Simulation summary

PBEsol on HSE06 geometries predicts that an aluminum vacancy defect in AlN (aluminum nitride) (charge -1, spin 1, about Cs symmetry, nucleus: N with 3 Al at 1.79 to 1.82 Å, 3.37 Å from the atom with the most spin, mean of 2 alike) (remark: the sign means little, as η is near 1) has a quadrupolar coupling constant C<sub>Q</sub> for nitrogen-14 of -0.64 MHz. r2SCAN gives an In atom (bonded to 5 O; 3.50 Å from the defect) at an O vacancy (charge +2; the missing O was bonded to 2 In, 1 Ga and 1 Zn; nearest metals In at 2.1 Å, Zn at 2.4 Å, Ga at 2.4 Å, In at 2.7 Å and In at 3.5 Å) in In-Ga-Zn oxide (amorphous, 2:1:1 metal atomic ratio) (remark: not checked against measurements; a learned potential made the glass; the structure isn't a minimum in HSE06; without the cell's charged background, about 0.2 eV higher per unit of positive charge; with the core hole its sign may differ) an In 1s BE shift (initial state only) vs. mean In BE of the defect-free film of 0.03 eV and an initial-state In 1s core-level shift (CLS) from the same atom's binding energy in the pristine structure of 0.05 eV. r2SCAN+rVV10//rev-vdW-DF2 gives the reaction Ru(acac)3(g) + 1/2 Si2H6(g) → RuSi(s) + 3 CH3CHO(g) + 3 C2H4(g) + 3 CO(g) (acac: acetylacetonate) (remark: this method missed its lab check, putting depositions too far uphill) an electronic reaction energy ΔE<sub>r</sub> of 5.19 eV, a Gibbs free energy change at 200 °C for gaseous reactants and products each at 1 bar of -1.13 eV, a Gibbs free energy change at 300 °C for gaseous reactants and products each at 1 bar of -2.35 eV and a Gibbs free energy change at 400 °C for gaseous reactants and products each at 1 bar of -3.55 eV. ωB97M-V//ωB97X-D3(BJ) predicts that gaseous InH2Ph (name: dihydrido(phenyl)indium) (remark: not checked against measurements) has a vertical ionisation energy (VIE) of 9.11 eV, an adiabatic ionization energy (AIE) of 8.55 eV, a VEA of 0.30 eV, an AEA of 0.63 eV and a vertical detachment energy of the anion of 1.30 eV. r2SCAN+rVV10 predicts that MoO2Cl2 adsorbed on chlorinated rutile TiO2(110), with 2.6 terminal Cl and 2.6 bridging Cl per nm² (coverage 0.87 per nm², intact) has a surface deformation energy of 0.17 eV, an energy cost of distorting the adsorbate from its free geometry to its adsorbed geometry of 0.05 eV, a ΔE<sub>int</sub> of the deformed adsorbate and slab of -1.59 eV, a nonlocal correlation contribution to the adsorption energy (dispersion) of -0.53 eV, a zero-point vibrational energy difference upon adsorption of 0.03 eV and a largest harmonic wavenumber of the adsorbed species of 997 cm⁻¹. r2SCAN+rVV10 predicts that ZrO<sub>2</sub>:Ti (Pca2₁, Ti on 6.25% of cation sites) (film orientation (111), -1% biaxial strain, Zr<sub>30</sub>Ti<sub>2</sub>O<sub>64</sub> simulation cell, one quasi-random structure) has a cell volume normalized per cation site of 33.18 Å^3, an average polar anion displacement relative to the fluorite structure of 0.294 Å and a mean in-plane stress (tensile positive) of -3.9 GPa. PBEsol predicts that about 5 Å of melt-quenched TiN sandwiched between fcc Cu(111) contacts (lowest-energy of 3 small samples, listed bottom to top, close-packed rows parallel, both leads aligned) (remark: the same calculation in r2SCAN missed its lab check; a learned potential made the glass; the film has reacted with the leads) has a minimum rigid work of separation over all cuts of 1.89 J/m², a relaxed work of separation at the weakest rigid cut of 1.52 J/m², a rigid-cut work of separation, lower Cu/TiN of 2.87 J/m² and a rigid W<sub>sep</sub> of the interface between TiN and upper Cu of 1.89 J/m². detailed balance with unit sticking on rev-vdW-DF2 gives CH<sub>3</sub>CH<sub>2</sub>CH<sub>2</sub>CH<sub>3</sub>(ads) on Al-terminated CuAl<sub>2</sub>(001), θ phase (remark: this method missed its lab check on binding energies) a log10 k<sub>des</sub>(200 °C) in s⁻¹ of 12.0, a log10 k<sub>des</sub>(300 °C) in s⁻¹ of 12.5 and a log10 k<sub>des</sub>(400 °C) in s⁻¹ of 12.8.